Computed values

crystal	symmetry	case	theory	result
Cu2AgMg	P4/mmm	-	WC	mean atomic volume 14.2 Å³ per atom
PtPdK4S4	Cm	-	PET-OMat-S (machine-learned potential)	VRH shear modulus G 13.33 GPa; E_VRH 35.25 GPa; maximum phonon frequency at Γ (simulation cell) 335.6 cm-1; ν_VRH 0.323; isotropic aggregate V_P 3.660 km s⁻¹; shear sound speed (polycrystalline) 1.873 km s⁻¹
TaCuAg2Te4	P-42m	-	DFT (r2SCAN)	mean atomic volume 30.9 Å³ per atom
tantalum(II) oxide	R-3m	-	WC	density of states within about 0.2 eV of the Fermi energy 0.432 states/eV per atom; average electron speed at the Fermi level 7.684 10⁵ m/s
HgCdMgTe3	Cm	-	PBEsol+D3(BJ)	conduction-band effective mass 0.06 m₀
MnNa3H6	R-3	-2.4% biaxial strain in the (11-20) plane	DFT (PBEsol)	lowest optical phonon frequency at Γ (imaginary shown as negative) 92.15 cm-1
Sc3Ru2Zn	P4/mmm	-	DFT (PBEsol)	bulk resistivity at room temperature 12.1 uOhm cm
AlNiGe	F-43m	-	N12	mean atomic volume 14.3 Å³ per atom